Simulation summary

compound	symmetry	case	functional	remark	result
trigonal In2GaAl3P6	P3m1	-	GFN1-xTB (tight binding)	-	frequency of the lowest Γ-point optical mode (negative values denote imaginary frequencies) 34.53 cm^-1
Ti2SiGe	Pmmm	at 5 GPa	optB88-vdW	-	density of electronic states g(E) within roughly 0.2 eV on either side of the Fermi level 0.583 states/eV per atom
CuAu2In3	P3m1	-	GGA-PBE	doubtful	density of electronic states g(E) within roughly 0.2 eV on either side of the Fermi level 0.369 states/eV per atom
tetragonal ordered Ti3Ga0.5Al0.5C	P4/mmm	-	PW91	-	density of electronic states g(E) within roughly 0.2 eV on either side of the Fermi level 0.593 states/eV per atom
cubic NbN	Fm-3m	external pressure of 2.5 GPa	rev-vdW-DF2	doubtful	density of electronic states g(E) within roughly 0.2 eV on either side of the Fermi level 0.454 states/eV per atom
tetragonal GaPO4	I-4	-	GGA-PBE	without LO-TO splitting	highest-frequency Γ mode without LO–TO splitting 1011 cm^-1
tetragonal Pb4SnSe5	I4/mmm	(001) in-plane biaxial strain of -3%	GFN1-xTB (tight binding)	-	energy difference ΔE with respect to the unstrained lattice 43.81 meV per atom; mean in-plane stress σ∥ (positive = tensile) -9.672 GPa
L12 TaIr3	Pm-3m	-	GGA-PBEsol	without LO-TO splitting	highest-frequency Γ mode without LO–TO splitting 179 cm^-1
Ga4N2PAs	Pm	+2.4% biaxial strain in the (010) plane	PET-OMat-S (machine-learned potential)	-	energy difference ΔE with respect to the unstrained lattice 10.12 meV per atom; mean in-plane stress σ∥ (positive = tensile) 3.845 GPa
monoclinic ordered SnS0.25Se0.75	Pm	-	rev-vdW-DF2	-	CBM effective mass 0.17 m0
rhombohedral MgSnN2	R3m	with the lattice vectors of MgGeN2	PET-MAD-S 1.6 (machine-learned potential)	-	frequency of the lowest Γ-point optical mode (negative values denote imaginary frequencies) 97.09 cm^-1
cubic Cs3As	Fm-3m	external pressure of 2 GPa	LDA	doubtful	relative permittivity εr (electronic contribution, averaged over directions) 9.568; isotropically averaged refractive index n(λ → ∞) 3.093
alpha-PbO	-	-	LDA	doubtful: it includes the strain energy of another functional's geometry	energy relative to the Cmce phase -37.76 meV per atom
monoclinic Mg2GeTiO6	Cc	-	LDA	doubtful: it includes the strain energy of another functional's geometry	formation energy -2.8 eV/atom
tetragonal Ba2SnTiO6	P4/mmm	(110) in-plane biaxial strain of -0.5%	rigid-ion Morse (force field)	-	energy difference ΔE with respect to the unstrained lattice 0.693 meV per atom; mean in-plane stress σ∥ (positive = tensile) -1.666 GPa
alpha-MnTe	P6_3/mmc	uniaxially strained by -1% along [1-100]	GGA-PBE	-	average lateral strain 0.279 %
orthorhombic NbWCSi	Pmm2	-	GGA-PBEsol	-	lattice parameter a 2.842 Å; unit-cell edge length b 2.863 Å; length of lattice vector c 6.580 Å; mass density 9.828 g/cm3; mean nearest-neighbour distance 2.299 Å
alpha-NaFeO2-type KBiS2	-	-	PET-MAD-S 1.6+D3(BJ) (machine-learned potential)	-	formation energy -1.0 eV/atom
cubic ScNbFe4	F-43m	-	GGA-PBE	-	formation energy -0.2 eV/atom
HfZr2O6	I4/mmm	-	GGA-PBE	doubtful	hole conductivity effective mass (directional harmonic mean) 0.718 m0
Mo3Pd	Pm-3m	on the lattice of Mo3Ni	SCAN	-	density of electronic states g(E) within roughly 0.2 eV on either side of the Fermi level 0.697 states/eV per atom
orthorhombic ScTaIn2As2	F222	(001) in-plane biaxial strain of +1.5%	SevenNet-l3i5 (machine-learned potential)	-	energy difference ΔE with respect to the unstrained lattice 4.024 meV per atom; mean in-plane stress σ∥ (positive = tensile) 2.135 GPa
hexagonal Hf5ZrN6	P-6m2	(0001) plane strained biaxially by -3%, remaining dimensions unchanged	rev-vdW-DF2	-	density of electronic states g(E) within roughly 0.4 eV on either side of the Fermi level 0.265 states/eV per atom
tetragonal LaYGa2O6	P4/mmm	external pressure of 3 GPa	HSE06@PBE	-	calculated direct band gap 5.338 eV
MgZn2S2Se	P3m1	at 2 GPa	GGA-PBE	-	calculated direct band gap 1.817 eV
trigonal ZrSi2C2Sn	P3m1	-	GGA-PBEsol	-	density of electronic states g(E) within roughly 0.2 eV on either side of the Fermi level 0.561 states/eV per atom
AgCrP2Se6	-	sheet	WC	-	VBM depth below vacuum 5.4 eV
orthorhombic ordered Ge0.25Si0.75O2	Pmmm	uniaxially strained by -0.5% along [001]	rigid-ion Morse (force field)	-	V/N 9 A^3/atom
tetragonal ordered Si1.5Ge0.5C	I-4m2	-	r²SCAN	-	density of electronic states g(E) within roughly 0.2 eV on either side of the Fermi level 0.184 states/eV per atom
cubic Mg2AuAg	Fm-3m	(111) plane strained biaxially by +3%, remaining dimensions unchanged	PET-OMAD-S (machine-learned potential)	-	energy difference ΔE with respect to the unstrained lattice 16.88 meV per atom; mean in-plane stress σ∥ (positive = tensile) 4.816 GPa
orthorhombic LiTaTeO6	Imma	-	r²SCAN+D3(BJ)-ATM	-	formation energy -2.0 eV/atom
PdPtNi6	P4/mmm	+2.25% shear strain between [001] and [110]	GGA-PBEsol	-	calculated band-gap energy 0.0 eV